DFT results

Formula & Method & Remark & Result \\
\hline
amorphous Ge30Sb28S33Te9 & r2SCAN+rVV10 & a learned potential made the glass & ρ 4.733 g cm⁻³; E 31.1 GPa; ⟨CN⟩ 2.92; bond length (mean) 2.555 Å; energy of formation -0.0677 eV/atom \\
amorphous La38Si38Y24 oxide & DFT (r2SCAN) & a learned potential made the glass & calculated Eg (with band tails) 4.42 eV \\
non-crystalline silicon lanthanum aluminum oxide (La/(Si+La+Al) = 0.36, Al/(Si+La+Al) = 0.13) & r2SCAN+rVV10 & a learned potential made the glass & ρ 4.087 g cm⁻³; E 73.9 GPa; average cation coordination number 5.12; bond length (mean) 2.094 Å; energy of formation -3.33 eV/atom \\
non-crystalline SiTaON (19.2 at.% Si, 15.7 at.% Ta, 39.7 at.% O and 25.4 at.% N) & hybrid DFT (HSE06) & a learned potential made the glass & calculated Eg (with band tails) 3.11 eV \\
non-crystalline HfSiAlON (20.6 at.% Hf, 9.4 at.% Si, 7.5 at.% Al, 45 at.% O and 17.5 at.% N) & r2SCAN with HSE06's shift & a learned potential made the glass & calculated optical band gap (Tauc) 4.11 eV; n at 633 nm 2.099 \\
non-crystalline Si₀.₂₈₆B₀.₄₁₄N₀.₃:H (30 at.% H, ρ = 1.978 g/cm³) & r2SCAN+rVV10 & a learned potential made the glass & E 98.0 GPa; bond length (mean) 1.768 Å; energy of formation -0.308 eV/atom; pressure (p) 1.2 GPa \\
amorphous Hf72Mg23Nb5 oxide & r2SCAN+rVV10 & a learned potential made the glass & ρ 8.127 g cm⁻³; E 139 GPa; average cation coordination number 5.98; bond length (mean) 2.082 Å; energy of formation -3.54 eV/atom \\
non-crystalline aluminum lanthanum silicon scandium oxide (La/(Al+La+Si+Sc) = 0.23, Si/(Al+La+Si+Sc) = 0.16, Sc/(Al+La+Si+Sc) = 0.11) & hybrid DFT (HSE06) & a learned potential made the glass & calculated Eg (with band tails) 5.57 eV \\